Q: What does PBEsol+D3(BJ) give for monoclinic MgZn₃Se₄ (magnesium zinc selenide) (Pm, no. 6)?
A: The calculated Eg (direct) is 1.730 eV.

Q: What does HSE06 hybrid DFT give for hexagonal Nb₅AlC₂ (niobium aluminum carbide) (P6̄m2, no. 187)?
A: The calculated band gap is 0.00 eV.

Task: estimate the HSE12 result for trigonal CaScCu₂Ge₂ (calcium scandium copper germanide) (P3̄m1, no. 164).
Answer: density of states within about 0.2 eV of the Fermi energy 0.307 states/eV per atom

Task: estimate the SCAN result for tetragonal Ga₄As₃Sb (I4̄2m, no. 121) (remark: doubtful: it includes the strain energy of another functional's geometry).
Answer: formation energy from the elements -0.31 eV atom⁻¹

Q: What does OFR2 give for orthorhombic Zr-Ni compound ZrNi₅ (Cmmm, no. 65)?
A: The atomic volume is 11.9 Å³/atom.

Q: What does GAM give for Fe2Rh4SnPb (Cmmm)?
A: The density of states within about 0.4 eV of the Fermi energy is 0.822 states/eV per atom, the spin polarization P close to the Fermi level is -63.72 % and the maximum site-projected spin moment is 3.278 Bohr magnetons.

Q: What does mBEEF give for cubic Cs₂NaMoF₆ (cesium sodium molybdenum fluoride) (Fm3̄m, no. 225)?
A: The atomic volume is 17.8 Å³/atom.

Task: estimate the PBEsol+SOC result for tetragonal Ba₂GeTe₂F₂ (P4̄m2, no. 115).
Answer: atomic volume 28.3 Å³/atom

Q: What does DFT (PBEsol) give for tetragonal ZrAl₂Si (zirconium aluminum silicide) (I4̄m2, no. 119)?
A: The calculated band gap is 0.00 eV.

Task: estimate the r2SCAN meta-GGA result for tetragonal Nb-Ir-Pt compound Nb₃IrPt₂ (P4/mmm, no. 123).
Answer: intrinsic resistivity at 300 K 16.4 μΩ-cm

Q: What does r2SCAN meta-GGA give for HgYOSe (C2) (on the lattice of HgBiOSe) (remark: doubtful)?
A: The wavenumber of the lowest-lying optical phonon at the Brillouin zone centre (negative if imaginary) is 14.54 1/cm, the mean electronic dielectric constant ε∞ is 6.653 and the orientationally averaged refractive index in the long-wavelength limit is 2.579.

Q: What does PET-OMat-S (machine-learned potential) give for Li4NCl (R-3m) (+0.5% biaxial strain in the (0001) plane)?
A: The mean phonon thermal conductivity κph at a temperature of 300 K is 2.334 W/(m K), the in-plane (⊥ c) lattice thermal conductivity at 300 K is 2.619 W/(m K), the c-axis component of the lattice thermal conductivity tensor at 300 K is 1.764 W/(m K) and the directionally averaged lattice thermal conductivity at 300 K without isotope scattering is 2.355 W/(m K).

Task: estimate the rMGGAC result for tetragonal BeAl₂SiAs₄ (I4̄2m, no. 121).
Answer: calculated band gap 1.93 eV

Task: estimate the DFT (PBEsol) result for RbC2O2 (C2/m) (on the lattice of CsC2O2).
Answer: mean NN distance 1.616 Å and average Rb-site bond length (6 nearest neighbors) 3.064 Å

Task: estimate the optB88-vdW result for tetragonal Mg-Mo-Au compound MgMo₂Au₃ (P4/mmm, no. 123).
Answer: density of states within about 0.2 eV of the Fermi energy 0.644 states/eV per atom

Task: estimate the HSE06 hybrid DFT result for monoclinic Al₂Si₂SO₅ (Cm, no. 8).
Answer: atomic volume 11.7 Å³/atom